Simulation summary

Calculations on an O atom (bonded to 3 Ga; 2.35 Å from the defect) at interstitial H (charge -1; as H on metal; nearest metals Ga at 1.5 Å, Ga at 2.5 Å, Zn at 2.8 Å, Ga at 3.3 Å and Ga at 3.4 Å) in low-density amorphous InGaZnO$_{4}$ (5.53 g/cm³) with DFT-r2SCAN (remark: not checked against measurements; a learned potential made the glass; usually not the lowest form at this charge; includes a lasting rearrangement of the glass; without the cell's charged background, about 0.2 eV higher per unit of positive charge; with the core hole its sign may differ) yield an initial-state oxygen 1s core-electron binding energy minus its mean value in the film without defects of 0.64 eV and an O 1s binding energy shift without final-state effects, relative to the same atom in the absence of the defect of -0.15 eV.